DFT results

We ran r²SCAN on tetragonal Rh$_{4}$Ni$_{5}$ (I4/mmm) and found that its on-site magnetic moment m_Rh is 0.93 μB.

We ran r²SCAN+U on MnUO4 (Cmmm) and found that its on-site magnetic moment m_Mn is 4.13 μB and its on-site magnetic moment m_U is 0.19 μB. Experiment gives MnUO4 (Imma) an ordered moment of 4.9 μB (for Mn, neutron diffraction).

When monoclinic Ir$_{2}$Ru$_{2}$Ni (C2/c) is calculated with r²SCAN, the on-site magnetic moment m_Ni is 0.44 μB, the on-site magnetic moment m_Ru is 0.09 μB and the on-site magnetic moment m_Ir is 0.10 μB.

When rhombohedral CeCrB$_{2}$O$_{6}$ (R$\bar{3}$) is calculated with r²SCAN+U, the on-site magnetic moment m_Ce is 0.97 μB and the on-site magnetic moment m_Cr is 2.47 μB.

We ran r²SCAN+U on rhombohedral IrCu$_{3}$Cs$_{2}$F$_{12}$ (R$\bar{3}$m) and found that its on-site magnetic moment m_Ir is 0.51 μB.

When tetragonal AmCa$_{4}$N$_{5}$ (I4/m) is calculated with r²SCAN, the on-site magnetic moment m_Am is 3.16 μB.

We ran r²SCAN on monoclinic Cr$_{2}$AlNa$_{3}$Se$_{6}$ (C2/m) and found that its on-site magnetic moment m_Al is 0.04 μB and its on-site magnetic moment m_Cr is 2.96 μB.

When orthorhombic ZnMnO$_{5}$As (Pnma) is calculated with r²SCAN+U, the on-site magnetic moment m_Mn is 3.37 μB.

When cubic Zn$_{6}$Hf$_{6}$N (Fd$\bar{3}$m) is calculated with r²SCAN, the on-site magnetic moment m_Hf is 0.07 μB.

We ran r²SCAN on orthorhombic CoMn$_{3}$Sc$_{2}$ (Cmcm) and found that its on-site magnetic moment m_Sc is -0.33 μB and its on-site magnetic moment m_Co is 0.85 μB.

We ran r²SCAN on NiCr11S16 (C2/m) and found that its on-site magnetic moment m_Ni is -1.28 μB.

When monoclinic Ni$_{8}$CoFe$_{2}$ (C2/m) is calculated with r²SCAN, the on-site magnetic moment m_Fe is 3.08 μB and the on-site magnetic moment m_Co is 1.89 μB.

We ran r²SCAN+U on NaTlNpF6 (P-31c) and found that its on-site magnetic moment m_Np is 2.58 μB.

When CoNi8Rh4 (C2/m) is calculated with r²SCAN, the on-site magnetic moment m_Co is 2.17 μB.

We ran r²SCAN+U on monoclinic Cu$_{2}$RhO$_{6}$Se (C2/c) and found that its on-site magnetic moment m_Cu is 0.34 μB and its on-site magnetic moment m_Rh is 0.07 μB.

We ran r²SCAN+U on CdMnTeO6 (P-31c) and found that its on-site magnetic moment m_Mn is 2.62 μB.

When CsLiPuCl5 (C2/c) is calculated with r²SCAN+U, the on-site magnetic moment m_Pu is 4.72 μB.

When Fr2KGdI6 (Fm-3m) is calculated with r²SCAN+rVV10, the on-site magnetic moment m_Gd is 7.00 μB.

We ran r²SCAN+U on monoclinic Mn$_{4}$CuO$_{8}$ (C2/m) and found that its on-site magnetic moment m_Cu is -0.62 μB.

When monoclinic UGaBr$_{5}$ (C2/c) is calculated with r²SCAN+U, the on-site magnetic moment m_U is 1.96 μB.

We ran r²SCAN on Sc5Sn2As (I4/mcm) and found that its on-site magnetic moment m_As is -0.06 μB.

We ran r²SCAN on Y6MgIn (P4/mmm) and found that its on-site magnetic moment m_In is -0.07 μB.

We ran r²SCAN on PuRuSb (P-62m) and found that its on-site magnetic moment m_Sb is -0.05 μB.

We ran r²SCAN on tetragonal Np$_{3}$CuK$_{4}$O$_{12}$ (I4/mmm) and found that its on-site magnetic moment m_Cu is 0.62 μB.